Simulation summary

Compound	Space group	Case	Theory	Remark	Result
Ca2STe	P4/mmm, no. 123	-	HSE06	-	calculated smallest direct gap 2.668 eV
ZnAlBO4	I-4	-	r²SCAN+D3(BJ)-ATM	-	calculated smallest direct gap 5.089 eV
AuK2Sb	Cmcm, no. 63	-	PBEsol+D3(BJ)	-	calculated smallest direct gap 1.042 eV
HfS2	Pca21	-	PBEsol	-	calculated smallest direct gap 1.368 eV
SnGe3STe3	Pm, no. 6	-	PBEsol	doubtful: the gap is so narrow that the bands may be crossed or inverted	calculated smallest direct gap 0.062 eV
Ag3SO4F	P-43m, no. 215	-2% uniaxial strain along [110]	PBEsol+D3	-	calculated smallest direct gap 1.651 eV
Al4InP5	R3m, no. 160	-	BLYP+D3(BJ)	-	calculated smallest direct gap 2.073 eV
Sn5SSe3Te	R3m, no. 160	+1.5% uniaxial strain along [0001], other dimensions held	HSE06	doubtful: a control may not isolate what it is meant to, or may not be quite as described	calculated smallest direct gap 0.384 eV; strain-induced change in total energy 0.771 meV per atom; uniaxial stress (tension positive) 0.484 GPa
Mo2AgLaO8	I-4, no. 82	-	PBEsol	-	calculated smallest direct gap 2.423 eV
SrIrO6I	P312	-	r2SCAN	-	calculated smallest direct gap 1.614 eV
GaB2P3	P3m1, no. 156	at 4 GPa	HSE06	-	calculated smallest direct gap 2.151 eV
Zn3MgS3Se	Amm2, no. 38	-3% biaxial strain in the (001) plane, other dimensions held	SCAN	-	calculated smallest direct gap 2.645 eV
Ga3InP2As2	R3m, no. 160	+2.25% shear strain between [0001] and [1-100]	PBEsol	-	calculated smallest direct gap 0.158 eV
HgAg2GeSSe3	Cm, no. 8	+0.5% biaxial strain in the (001) plane	HLE16	-	calculated smallest direct gap 0.768 eV
Al3GaIn2P6	P-4m2, no. 115	-	r2SCAN	-	calculated smallest direct gap 1.969 eV
Li3N	Pm-3m, no. 221	-	WC	-	calculated smallest direct gap 1.546 eV